Cs1 Nb1 O3 [#114] / r²SCAN / net magnetic moment μ: 0.00 μB/atom
Ga1 Ge1 Na1 O4 [#62] / HSE / net magnetic moment μ: 0.00 μB/atom
Zn3WS4 [P-43m] / r²SCAN / net magnetic moment μ: 0.00 μB/atom
ScTiFeCo [F-43m] / r²SCAN / net magnetic moment μ: 0.00 μB/atom
Mn2 Na1 Te3 [#12] / r²SCAN / net magnetic moment μ: 0.00 μB/atom
Na3 Nb2 O6 Ta1 [#194] / r²SCAN / net magnetic moment μ: 0.00 μB/atom
Ga6 Rh1 [#68] / GGA-PBEsol / net magnetic moment μ: 0.00 μB/atom
O9 Ta2 V4 [#167] / r²SCAN+U / net magnetic moment μ: 0.00 μB/atom
Mn2Al3Ge [P21] / r²SCAN / net magnetic moment μ: 0.00 μB/atom
Cd1 Ge1 S2 [#166] / HSE06+D3 / net magnetic moment μ: 0.00 μB/atom
Na1 Sb1 Zn1 [#62] / r²SCAN / net magnetic moment μ: 0.00 μB/atom
Ca3 Mg1 Pd3 [#63] / GGA-PBEsol / net magnetic moment μ: 0.00 μB/atom
Cu4 S5 Si1 [#82] / r²SCAN / net magnetic moment μ: 0.00 μB/atom
K2Li2BaBi2 [R-3m] / HSE06+D3 / net magnetic moment μ: 0.00 μB/atom
Al1 Cu1 F7 Ga1 [#9] / r²SCAN+D4 / net magnetic moment μ: 0.00 μB/atom
Li1 O4 Ta1 Zn1 [#95] / r²SCANh / net magnetic moment μ: 0.00 μB/atom
Bi3 In4 [#220] / r²SCAN / net magnetic moment μ: 0.00 μB/atom
Ba2 Ga2 Ge1 N8 P2 [#31] / r²SCAN+rVV10 / net magnetic moment μ: 0.00 μB/atom
Ge1 K2 Pt2 [#15] / r²SCAN / net magnetic moment μ: 0.00 μB/atom
Ta2Mo2O11 [P-1] / HSEsol / net magnetic moment μ: 0.00 μB/atom
Co1 Fe1 Si4 [#64] / r²SCAN / net magnetic moment μ: 0.17 μB/atom
Ag1 In2 Na1 Se4 [#166] / r²SCAN / net magnetic moment μ: 0.00 μB/atom
Cd2AsI [Pna21] / r²SCAN+rVV10 / net magnetic moment μ: 0.00 μB/atom
Lu3Se4 [I4/mmm] / r²SCAN+rVV10 / net magnetic moment μ: 0.00 μB/atom